First-principles data

Crystal	Space group	System	Method	Remark	Result
Ge1 Se1 Sn2 Te2	P-3m1	-1.5% isotropic strain within the (10-10) plane	PET-MAD-S 1.6 (machine-learned potential)	-	energy difference ΔE with respect to the unstrained lattice 2.713 meV atom⁻¹; mean in-plane normal stress in the tension-positive convention -1.047 GPa
MnSnBi	Fmmm	-2.25% biaxial strain in the (010) plane, other dimensions held	PBE	doubtful	energy difference ΔE with respect to the unstrained lattice 10.67 meV atom⁻¹
Ge1 Ni2 Si1	Pmc21	+3% [100] uniaxial strain	MACE-MPA-0 (machine-learned potential)	-	energy difference ΔE with respect to the unstrained lattice 2.168 meV atom⁻¹; uniaxial stress (tension positive) 1.866 GPa
KYF4	R-3m	+1.5% shear strain between [0001] and [1-100]	PBE	-	energy difference ΔE with respect to the unstrained lattice 0.291 meV atom⁻¹; shear component of the stress tensor 0.375 GPa
Al2 Cu1 Pt1	P2/m	-1.5% isotropic strain within the (001) plane	MACE-MPA-0 (machine-learned potential)	-	energy difference ΔE with respect to the unstrained lattice 5.660 meV atom⁻¹; mean in-plane normal stress in the tension-positive convention -4.394 GPa
CdZnO2	P3m1	-2% uniaxial strain along [0001]	PBEsol	-	energy difference ΔE with respect to the unstrained lattice 2.037 meV atom⁻¹; uniaxial stress (tension positive) -2.153 GPa
Mg3 O4 Zn1	Cmmm	+2.4% isotropic strain within the (001) plane	AM05	-	energy difference ΔE with respect to the unstrained lattice 11.52 meV atom⁻¹; mean in-plane normal stress in the tension-positive convention 7.883 GPa
Ruddlesden-Popper Ba2SnO4	I4/mmm	+3% biaxial strain in the (110) plane, other dimensions held	PBEsol	-	energy difference ΔE with respect to the unstrained lattice 20.63 meV atom⁻¹; mean in-plane normal stress in the tension-positive convention 6.495 GPa
GaAl3O6	R3	-3% uniaxial strain along [0001], other dimensions held	WC	doubtful: it includes the strain energy of another functional's geometry	energy difference ΔE with respect to the unstrained lattice 5.891 meV atom⁻¹
zinc-blende ZnO	-	-0.8% [111] uniaxial strain	PBE	-	energy difference ΔE with respect to the unstrained lattice 0.583 meV atom⁻¹; uniaxial stress (tension positive) -1.265 GPa
sodium zinc orthosilicate (Na2ZnSiO4)	Pc	+2.4% isotropic strain within the (001) plane	PBE	-	energy difference ΔE with respect to the unstrained lattice 3.825 meV atom⁻¹; mean in-plane normal stress in the tension-positive convention 2.135 GPa
Co5 Cu1	P-6m2	-1.5% isotropic strain within the (0001) plane	MEAM (force field)	-	energy difference ΔE with respect to the unstrained lattice 5.779 meV atom⁻¹; mean in-plane normal stress in the tension-positive convention -5.678 GPa
Ga2 Nb1 Sb2 Sc1	Amm2	+2.4% isotropic strain within the (001) plane	PET-MAD-S 1.6 (machine-learned potential)	-	energy difference ΔE with respect to the unstrained lattice 12.05 meV atom⁻¹; mean in-plane normal stress in the tension-positive convention 3.886 GPa
Al1 In1 P1 Sb1	Pmm2	ε = -3% along [001], all other strain components zero	PBEsol	-	energy difference ΔE with respect to the unstrained lattice 6.537 meV atom⁻¹; uniaxial stress (tension positive) -2.594 GPa
magnetite (ferrosoferric oxide)	Fd-3m	+1% [001] uniaxial strain	SevenNet-l3i5 (machine-learned potential)	-	energy difference ΔE with respect to the unstrained lattice 0.368 meV atom⁻¹; uniaxial stress (tension positive) 1.028 GPa
O9 Te1 W2	P4/mmm	-2% isotropic strain within the (001) plane	PBEsol	-	energy difference ΔE with respect to the unstrained lattice 23.87 meV atom⁻¹; mean in-plane normal stress in the tension-positive convention -14.40 GPa
Ga1 In5 P2 Sb4	Cm	+2% isotropic strain within the (001) plane	PBE	-	energy difference ΔE with respect to the unstrained lattice 6.707 meV atom⁻¹; mean in-plane normal stress in the tension-positive convention 1.672 GPa
Cu2 K1 Se4 V1	Ama2	-1% isotropic strain within the (100) plane	MACE-MPA-0 (machine-learned potential)	-	energy difference ΔE with respect to the unstrained lattice 0.721 meV atom⁻¹; mean in-plane normal stress in the tension-positive convention -0.452 GPa
nickel diarsenide (NiAs2)	C2/c	ε = +3% along [001], all other strain components zero	PET-OMAD-S (machine-learned potential)	-	energy difference ΔE with respect to the unstrained lattice 12.58 meV atom⁻¹; uniaxial stress (tension positive) 7.665 GPa
zinc-blende gallium(III) antimonide	-	+2% (001) biaxial strain, out-of-plane dimension fixed	PBEsol	-	energy difference ΔE with respect to the unstrained lattice 7.178 meV atom⁻¹; mean in-plane normal stress in the tension-positive convention 2.136 GPa
α-trisilicon tetranitride	P31c	-1.5% isotropic strain within the (0001) plane	PBEsol	doubtful	energy difference ΔE with respect to the unstrained lattice 7.256 meV atom⁻¹
Sn3Si7	R3m	-3% biaxial strain in the (0001) plane	PET-OMAD-S (machine-learned potential)	-	energy difference ΔE with respect to the unstrained lattice 19.30 meV atom⁻¹; mean in-plane normal stress in the tension-positive convention -4.423 GPa
Mg1 O4 Zn3	P3m1	-1.2% isotropic strain within the (0001) plane	PET-OMat-S+D3(BJ) (machine-learned potential)	-	energy difference ΔE with respect to the unstrained lattice 2.324 meV atom⁻¹; mean in-plane normal stress in the tension-positive convention -2.621 GPa
Ga7 N2 P5	R3m	+0.5% isotropic strain within the (0001) plane	PET-OMat-S (machine-learned potential)	-	energy difference ΔE with respect to the unstrained lattice 0.507 meV atom⁻¹; mean in-plane normal stress in the tension-positive convention 0.905 GPa